Task: estimate the r2SCAN result for RbAsClF3 (space group P-1).
Answer: Cl 3p orbital occupancy per atom 5.6, occupied Cl 3p band center relative to the valence band maximum -0.67 eV, F 2p orbital occupancy per atom 5.6 and occupied F 2p band center relative to the valence band maximum -4.25 eV

Q: What does r2SCAN give for CaNiCu (space group Cm)?
A: The Ni 3d orbital occupancy per atom is 9.0, the occupied Ni 3d band center relative to the Fermi level is -1.61 eV, the Cu 3d orbital occupancy per atom is 9.8 and the occupied Cu 3d band center relative to the Fermi level is -3.15 eV.

Task: estimate the r2SCAN+rVV10 result for La4SiSe2S (space group P2/m).
Answer: La 5d orbital occupancy per atom 2.0, La 4f orbital occupancy per atom 0.2, occupied La 4f band center relative to the Fermi level -2.21 eV, Si 3p orbital occupancy per atom 3.0, occupied Si 3p band center relative to the Fermi level -1.47 eV and Se 4p orbital occupancy per atom 4.5

Q: What does r2SCAN give for AgGa3Al3 (space group P-1)?
A: The Ag 4d orbital occupancy per atom is 9.7, the occupied Ag 4d band center relative to the Fermi level is -5.91 eV, the Ga 4s orbital occupancy per atom is 1.2, the occupied Ga 4s band center relative to the Fermi level is -5.59 eV, the Ga 4p orbital occupancy per atom is 2.0 and the occupied Ga 4p band center relative to the Fermi level is -4.49 eV.

Q: What does r2SCAN give for TiPt9Al2 (space group P4/mmm)?
A: The Ti 3d orbital occupancy per atom is 2.8, the occupied Ti 3d band center relative to the Fermi level is -3.09 eV, the Pt 5d orbital occupancy per atom is 8.9, the occupied Pt 5d band center relative to the Fermi level is -3.73 eV, the Al 3p orbital occupancy per atom is 2.1 and the occupied Al 3p band center relative to the Fermi level is -5.08 eV.

Task: estimate the r2SCAN result for MgGa4 (space group I4/mmm).
Answer: Ga 4s orbital occupancy per atom 1.1, occupied Ga 4s band center relative to the Fermi level -6.67 eV, Ga 4p orbital occupancy per atom 2.3 and occupied Ga 4p band center relative to the Fermi level -4.07 eV

Task: estimate the r2SCAN result for In3GaP4 (space group P-43m).
Answer: P 3p orbital occupancy per atom 3.8 and occupied P 3p band center relative to the valence band maximum -2.63 eV

Q: What does r2SCAN give for HfAu5 (space group Cmmm)?
A: The Hf 5d orbital occupancy per atom is 3.0, the occupied Hf 5d band center relative to the Fermi level is -3.56 eV, the Au 5d orbital occupancy per atom is 9.7 and the occupied Au 5d band center relative to the Fermi level is -4.83 eV.

Task: estimate the r2SCAN+U result for CuMnVO4 (space group Cmcm).
Answer: Cu 3d orbital occupancy per atom 9.7, occupied Cu 3d band center relative to the valence band maximum -1.06 eV, Mn 3d orbital occupancy per atom 5.1, occupied Mn 3d band center relative to the valence band maximum -3.41 eV, V 3d orbital occupancy per atom 3.0 and occupied V 3d band center relative to the valence band maximum -5.26 eV

Task: estimate the r2SCAN result for Sc3CuIn3Si2 (space group P-62m).
Answer: In 5p orbital occupancy per atom 2.4, occupied In 5p band center relative to the Fermi level -3.85 eV, Si 3p orbital occupancy per atom 3.2 and occupied Si 3p band center relative to the Fermi level -3.24 eV

Task: estimate the r2SCAN result for Y3Ag2Sn (space group Cmmm).
Answer: Y 4d orbital occupancy per atom 2.1, occupied Y 4d band center relative to the Fermi level -2.03 eV, Ag 4d orbital occupancy per atom 9.7, occupied Ag 4d band center relative to the Fermi level -5.14 eV, Sn 5s orbital occupancy per atom 1.4 and occupied Sn 5s band center relative to the Fermi level -7.78 eV

Task: estimate the r2SCAN result for La12InGa5 (space group Immm).
Answer: In 5p orbital occupancy per atom 2.5, occupied In 5p band center relative to the Fermi level -1.05 eV, Ga 4s orbital occupancy per atom 1.1, occupied Ga 4s band center relative to the Fermi level -5.76 eV, Ga 4p orbital occupancy per atom 2.1 and occupied Ga 4p band center relative to the Fermi level -1.26 eV

Task: estimate the r2SCAN result for ScNi2Au (space group P4/mmm).
Answer: Sc 3d orbital occupancy per atom 2.0, occupied Sc 3d band center relative to the Fermi level -3.28 eV, Ni 3d orbital occupancy per atom 8.9, occupied Ni 3d band center relative to the Fermi level -2.17 eV, Au 5d orbital occupancy per atom 9.6 and occupied Au 5d band center relative to the Fermi level -6.03 eV

Task: estimate the r2SCAN result for Rb3Dy2ErO6 (space group C2/m).
Answer: Rb 4p orbital occupancy per atom 5.9, occupied Rb 4p band center relative to the valence band maximum -10.00 eV, Dy 5d orbital occupancy per atom 1.3, occupied Dy 5d band center relative to the valence band maximum -1.63 eV, Er 5d orbital occupancy per atom 1.3 and occupied Er 5d band center relative to the valence band maximum -1.61 eV

Q: What does r2SCAN+U give for LiMn2Fe2(PO4)4 (space group Pm)?
A: The Mn 3d orbital occupancy per atom is 5.0, the occupied Mn 3d band center relative to the valence band maximum is -3.32 eV, the Fe 3d orbital occupancy per atom is 5.6, the occupied Fe 3d band center relative to the valence band maximum is -7.46 eV, the P 3p orbital occupancy per atom is 1.0 and the occupied P 3p band center relative to the valence band maximum is -6.70 eV.

Task: estimate the r2SCAN result for PbYbF7 (space group P2_1).
Answer: Pb 6s orbital occupancy per atom 0.8, occupied Pb 6s band center relative to the valence band maximum -7.54 eV, Pb 6p orbital occupancy per atom 0.6, occupied Pb 6p band center relative to the valence band maximum -4.37 eV, Yb 5d orbital occupancy per atom 0.9 and occupied Yb 5d band center relative to the valence band maximum -3.48 eV

Q: What does r2SCAN+rVV10 give for Na2In2Se3S (space group C2)?
A: The In 5s orbital occupancy per atom is 1.0, the occupied In 5s band center relative to the valence band maximum is -5.71 eV, the In 5p orbital occupancy per atom is 1.6, the Se 4p orbital occupancy per atom is 4.8, the occupied Se 4p band center relative to the valence band maximum is -1.48 eV and the S 3p orbital occupancy per atom is 4.9.

Task: estimate the r2SCAN result for CaNi4AsP2 (space group P4/mmm).
Answer: P 3p orbital occupancy per atom 4.0 and occupied P 3p band center relative to the Fermi level -4.82 eV

Task: estimate the r2SCAN result for Ti3MoZn (space group Cmcm).
Answer: Ti 3d orbital occupancy per atom 2.9, occupied Ti 3d band center relative to the Fermi level -1.23 eV, Mo 4d orbital occupancy per atom 5.8, occupied Mo 4d band center relative to the Fermi level -1.58 eV, Zn 3d orbital occupancy per atom 9.9 and occupied Zn 3d band center relative to the Fermi level -7.15 eV

Task: estimate the r2SCAN result for Ir4Ga8B (space group I4_1/acd).
Answer: B 2p orbital occupancy per atom 2.3 and occupied B 2p band center relative to the Fermi level -5.22 eV

Task: estimate the r2SCAN result for LiNbRuSn (space group F-43m).
Answer: Nb 4d orbital occupancy per atom 4.3, occupied Nb 4d band center relative to the valence band maximum -2.06 eV, Ru 4d orbital occupancy per atom 7.5, occupied Ru 4d band center relative to the valence band maximum -2.33 eV, Sn 5s orbital occupancy per atom 1.2 and occupied Sn 5s band center relative to the valence band maximum -8.27 eV

Q: What does r2SCAN give for LaScIr4 (space group F-43m)?
A: The La 5d orbital occupancy per atom is 2.5, the occupied La 5d band center relative to the Fermi level is -3.11 eV, the La 4f orbital occupancy per atom is 0.3, the occupied La 4f band center relative to the Fermi level is -2.12 eV, the Sc 3d orbital occupancy per atom is 1.7 and the occupied Sc 3d band center relative to the Fermi level is -2.52 eV.

Q: What does r2SCAN+rVV10 give for C24H34Cl2N4NiO4P2S4 (space group P-1)?
A: The N 2p orbital occupancy per atom is 3.7, the occupied N 2p band center relative to the valence band maximum is -5.97 eV, the H 1s orbital occupancy per atom is 0.7, the occupied H 1s band center relative to the valence band maximum is -6.25 eV, the Ni 3d orbital occupancy per atom is 8.7 and the occupied Ni 3d band center relative to the valence band maximum is -0.90 eV.

Q: What does r2SCAN give for VNi9Ga2 (space group P4/mmm)?
A: The Ga 4p orbital occupancy per atom is 2.5 and the occupied Ga 4p band center relative to the Fermi level is -4.38 eV.

Q: What does r2SCAN give for CuZn5 (space group Cm)?
A: The Cu 3d orbital occupancy per atom is 9.8, the occupied Cu 3d band center relative to the Fermi level is -3.48 eV, the Zn 3d orbital occupancy per atom is 10 and the occupied Zn 3d band center relative to the Fermi level is -8.05 eV.

Q: What does r2SCAN+U+rVV10 give for Fr2VI6 (space group R-3m)?
A: The V 3d orbital occupancy per atom is 3.5, the occupied V 3d band center relative to the Fermi level is -1.49 eV, the I 5p orbital occupancy per atom is 5.4 and the occupied I 5p band center relative to the Fermi level is -1.36 eV.

Q: What does r2SCAN+rVV10 give for C24H32Br2N4O6 (space group P-1)?
A: The N 2p orbital occupancy per atom is 3.7, the occupied N 2p band center relative to the valence band maximum is -4.99 eV, the Br 4p orbital occupancy per atom is 5.0 and the occupied Br 4p band center relative to the valence band maximum is -2.48 eV.

Task: estimate the r2SCAN+rVV10 result for CsAuS2 (space group P4/mbm).
Answer: Cs 5p orbital occupancy per atom 6.0, occupied Cs 5p band center relative to the valence band maximum -7.86 eV, Au 5d orbital occupancy per atom 9.1, occupied Au 5d band center relative to the valence band maximum -4.35 eV, S 3p orbital occupancy per atom 4.8 and occupied S 3p band center relative to the valence band maximum -2.20 eV

Q: What does r2SCAN give for Au3GeSb2 (space group I4/mmm)?
A: The Au 5d orbital occupancy per atom is 9.6, the occupied Au 5d band center relative to the Fermi level is -4.81 eV, the Ge 4s orbital occupancy per atom is 1.8, the occupied Ge 4s band center relative to the Fermi level is -7.95 eV, the Ge 4p orbital occupancy per atom is 2.5 and the occupied Ge 4p band center relative to the Fermi level is -3.36 eV.

Task: estimate the r2SCAN result for MnAu8Al2 (space group P-1).
Answer: Mn 3d orbital occupancy per atom 5.4, occupied Mn 3d band center relative to the Fermi level -3.66 eV, Au 5d orbital occupancy per atom 9.7, occupied Au 5d band center relative to the Fermi level -4.92 eV, Al 3p orbital occupancy per atom 2.5 and occupied Al 3p band center relative to the Fermi level -4.39 eV

Q: What does r2SCAN give for Cu10Mn2Fe3Sn5S20 (space group I222)?
A: The Sn 5s orbital occupancy per atom is 1.3, the occupied Sn 5s band center relative to the valence band maximum is -8.88 eV, the Sn 5p orbital occupancy per atom is 2.0, the S 3p orbital occupancy per atom is 4.8 and the occupied S 3p band center relative to the valence band maximum is -4.15 eV.

Q: What does r2SCAN give for iron disilicide (FeSi2) (space group C2/m)?
A: The Fe 3d orbital occupancy per atom is 7.2, the occupied Fe 3d band center relative to the Fermi level is -2.48 eV, the Si 3p orbital occupancy per atom is 2.7 and the occupied Si 3p band center relative to the Fermi level is -5.07 eV.